First-principles data

| crystal | symmetry | case | theory | remark | E_f [eV] |
|---|---|---|---|---|---|
| ordered Sr₀.₅Ca₀.₅Pt₄B | P-31m | neutral V_Pt defect (6-fold site), 36-atom supercell, referenced to the pure elements | HSE06 | doubtful: it includes the strain energy of another functional's geometry | 0.88 |
| Ba4 O10 Sc3 | I4/mmm | neutral V_Sc defect (site 2 of 2), 34-atom supercell, referenced to the pure elements | r²SCAN | - | 15.51 |